DFT results

r2SCAN gives a (110)-oriented PdMg₅ surface (space group P4/mmm) (9.1 Å film) a work function φ of 3.79 eV. HSE06 predicts that GaCrV₆ (space group Pm3̄) has a N(E) within ~0.4 eV of EF of 0.717 states/eV per atom. HSE06 predicts that Al₃GaAs₃Sb (space group Amm2) has a unit-cell edge length a of 4.109 Å, a b-axis length of 8.218 Å and a lattice constant c of 11.61 Å. r2SCAN+SOC predicts that Zn_Nb (6-fold site) in Nb₃Si₂ (space group P4/mbm) (1 in 18) has a N(E) within ~0.4 eV of EF of 0.473 states/eV per atom. PET-MAD-S 1.6 (machine-learned potential) predicts that Pt₃W (space group P6₃/mmc) has a formation enthalpy of -0.19 eV per atom. r2SCAN+D4 gives Al₂B₅N₇ (space group R3m) a formation enthalpy of -1.13 eV per atom. PET-OMat-S (machine-learned potential) predicts that Ga_Ti in perovskite AlTi₃C (1 in 24) has a ΔE_sub of 2.13 eV. PET-OMat-S (machine-learned potential) gives PtIr₅ (space group Cmmm) a V/N of 14.7 Å³/atom. TASK gives a (101̄0)-oriented Al₆PdLa₂ surface (space group P3̄m1) (10.5 Å film) a N(E) within ~0.2 eV of EF of 0.363 states/eV per atom. HSE06 gives a freestanding sheet of Mo₃WSe₄Te₄ a unit-cell edge length a of 3.398 Å, a b-axis length of 11.78 Å and a distance between the outermost atomic planes of 3.456 Å. HSE06 gives Cdᵢ⁰ in CdBaOSe (space group P6₃mc) (32-atom cell) a computed widest gap in the density of states around EF of 1.381 eV and a computed energy gap between occupied and unoccupied states of 1.032 eV. EAM (force field) gives Ti₂PdNi (space group Pm) (remark: doubtful) a V/N of 15.6 Å³/atom. HSEsol gives a (101̄0)-oriented heazlewoodite-type trinickel diselenide surface (5.1 Å film) a N(E) within ~0.2 eV of EF of 0.242 states/eV per atom. LDA predicts that GaAlZn₄Hf₁₀ (space group Cmmm) has a N(E) within ~0.4 eV of EF of 0.811 states/eV per atom. LDA gives Cu₂MoTi₅ (space group I4/mmm) (remark: doubtful: it includes the strain energy of another functional's geometry) a formation enthalpy of -0.07 eV per atom. SevenNet-0 (machine-learned potential) predicts that a (100)-oriented surface of TlGaSe₂ (thallium gallium diselenide) (space group I4/mcm) (11.9 Å film) has a γ_surf of 0.09 J/m².